First-principles data

[PBEsol] Al4CuPt (No. 97), Ag substituting for Pt, 1-in-4 replacement: DOS within ~0.4 eV of EF = 0.360 states/eV per atom
[PBE+D3(BJ)] (11-20) ordered MgCl1.5Br0.5 surface (No. 187), 10.8 Å thick (remark: doubtful: it includes the strain energy of another functional's geometry): E_surf = 0.14 J/m^2
[PBE+D3(BJ)] ReMoS4 (No. 59), two-dimensional crystal, layer count 1: cleavage energy = 0.59 J/m^2
[PBE] BiLaNaI (No. 123), neutral I-on-Bi antisite, 32-atom cell, chemical potentials of the pure elements (remark: doubtful): ΔEf = -0.37 eV
[PBEsol] Co2Ir (No. 164), Ni substituting for Ir, biaxial ε∥ = -0.8% on (0001), 25% Ni: DOS within ~0.4 eV of EF = 1.121 states/eV per atom, degree of spin polarisation around EF = -26.20 %, net magnetic moment of the simulation cell (spin only) = 13.67 μB, max. atomic spin moment ms = 1.687 μB
[vdW-DF-C09] C40 NbSi2 (No. 181) (remark: doubtful: it includes the strain energy of another functional's geometry): enthalpy of formation = -0.62 eV atom⁻¹; vs experiment: formation enthalpy -138.1 kJ/mol, or -0.4771 eV/atom (hexagonal, 298 K)
[HSE06@PBE] GaIn2Se3 (No. 1), two-dimensional crystal, number of layers: 2: computed minimum direct band gap = 1.909 eV
[PBE] (010) CoFeB2 surface (No. 11), 7.5 Å thick: net spin moment = 0.27 Bohr magnetons per atom